First-principles data

At the DD-PBE0 on HSE06 geometries level, an Al-site vacancy neighboring a substitutional Si impurity at the Al site in sapphire (aluminium oxide) (charge +1, spin 3/2, about C3 symmetry, nucleus: Al with 6 O at 1.82 to 2.00 Å, 1.93 Å from the atom with the most spin, mean of 3 alike) (remark: the ground state is unsure) shows a ²⁷Al quadrupolar coupling constant of 3.56 MHz and an integrated spin magnetization in the atom's Voronoi volume of -0.007 electrons.